Simulation summary

Formula & Space group & Theory & Result \\
\hline
LaRu$_2$GeSi & I4mm, #107 & r²SCAN & bulk modulus 125 GPa \\
Co2NiInC & P4/mmm & r²SCAN & formation energy 0.06 eV per atom \\
Mg$_2$Ga$_4$Ge & I4/mmm, #139 & r²SCAN & width of hyperbolic range 0.00 eV; mean interband ε2 from 800 to 2500 nm 47 \\
CeNi$_4$PdH$_7$ & F-43m, #216 & r²SCAN & mean Bader basin volume (Ce) 18.4 Å³; mean Bader basin volume (Ni) 11.7 Å³; mean Bader basin volume (Pd) 15.7 Å³; mean Bader basin volume (H) 3.8 Å³ \\
YScBiSe & R3m, #160 & r²SCAN+rVV10 & mean Bader basin volume (Y) 18.2 Å³; mean Bader basin volume (Sc) 12.1 Å³; mean Bader basin volume (Bi) 39.5 Å³; mean Bader basin volume (Se) 31.9 Å³ \\
GaSnS$_3$ & P2$_1$, #4 & r²SCAN+rVV10 & resistivity times mean free path along worst axis 448 ×10⁻¹⁶ Ω m² \\
Rb$_3$Sr$_2$RhO$_6$ & C2/m, #12 & r²SCAN shifted to the HSE06 gap & refractive index at 589 nm (at 31° from a) 0.71; refractive index at 589 nm (at 35° from b) 1.58; refractive index at 589 nm (at 45° from c) 1.85 \\
Zr$_6$RuBi$_2$ & P-62m, #189 & r²SCAN & interband ε2 (0.5 eV) 63; interband ε2 (0.75 eV) 41; interband ε2 (1 eV) 32; interband ε2 (1.25 eV) 30; interband ε2 (1.5 eV) 25; interband ε2 (2 eV) 21 \\
Co$_3$CrO$_8$ & C2/m, #12 & r²SCAN+U+rVV10 & elastic constant (C11) 54.0 GPa; elastic constant (C12) 39.5 GPa; elastic constant (C13) 52.1 GPa; elastic constant (C22) 292 GPa; elastic constant (C23) 105 GPa; elastic constant (C33) 268 GPa \\
ScCuAuIn & F-43m & r²SCAN & electrons per atom (filled shells, Sc 3d) 2.0; band centre from the Fermi level (filled shells, Sc 3d) -2.26 eV; electrons per atom (filled shells, Cu 3d) 9.8; band centre from the Fermi level (filled shells, Cu 3d) -3.06 eV; electrons per atom (filled shells, Au 5d) 9.6; band centre from the Fermi level (filled shells, Au 5d) -5.34 eV \\
La$_2$Cu$_2$Al$_3$ & C2/m, #12 & r²SCAN & electrons per atom (filled shells, Al 3p) 2.3; band centre from the Fermi level (filled shells, Al 3p) -2.80 eV \\
BaYMn$_2$O$_6$ & C2/m, #12 & r²SCAN+U & field gradient Vzz (Ba) -7.15 ×10²¹ V/m²; field gradient's asymmetry (Ba) 0.07; quadrupole coupling size (Ba) 40.8 MHz; highest NQR line (Ba) 20.4 MHz; field gradient Vzz (Y) -2.09 ×10²¹ V/m²; field gradient's asymmetry (Y) 0.36 \\
SrLa$_2$Pt & R-3m, #166 & r²SCAN & unscreened plasma energy of free electrons 2.45 eV; least unscreened plasma energy over polarisations 2.39 eV; lowest plasmon 10.21 eV; plasmonic quality −ε1/ε2 at 633 nm 0.65; sunlight absorbed by an opaque piece 40 %; daylight through a 10 nm film 45 % \\
Mg$_2$VNi$_3$Sb$_3$ & Cc, #9 & r²SCAN & theoretical band gap 0.43 eV \\
Sr$_2$Ni$_3$AgAs$_4$ & P-4m2, #115 & r²SCAN & states at the Fermi level per eV per atom of its element (Sr 4d) 0.16; states at the Fermi level per eV per atom of its element (Ni 3d) 0.56; states at the Fermi level per eV per atom of its element (Ag 4d) 0.084; states at the Fermi level per eV per atom of its element (As 4s) 0.027; states at the Fermi level per eV per atom of its element (As 4p) 0.29 \\
LaMgAg$_2$Al & I-4m2, #119 & r²SCAN & mean Bader charge (La) 1.54 e; mean Bader charge (Mg) 1.45 e; mean Bader charge (Ag) -1.72 e; mean Bader charge (Al) 0.46 e \\